DFT results

Task: estimate the AM05 result for Ru3CoRh2Al6 (#65).
Answer: average DOS within approximately ±0.4 eV of the Fermi level 0.516 states/eV per atom and energy relative to the composition-weighted average of RuCoAl2 and RuRhAl2 in their P4/mmm forms 7.373 meV atom⁻¹

Task: estimate the DFT-PBEsol result for La438 (La4Ni3O8) (#139).
Answer: average DOS within approximately ±0.4 eV of the Fermi level 0.334 states/eV per atom

Task: estimate the HSE12s result for a neutral Te vacancy (site 1 of 4) in TiMo3Te8 (P-6m2) (36-atom cell).
Answer: average DOS within approximately ±0.4 eV of the Fermi level 0.218 states/eV per atom

Q: What does DFT-PBEsol give for Zr substituting for U in UFeSi (#62) (doped with 12.5% zirconium)?
A: The average DOS within approximately ±0.4 eV of the Fermi level is 1.432 states/eV per atom, the spin polarization near the Fermi level is 3.23 %, the net μ_spin per cell is 1.243 μ_B and the largest local spin magnetic moment μ_spin is 0.246 μ_B.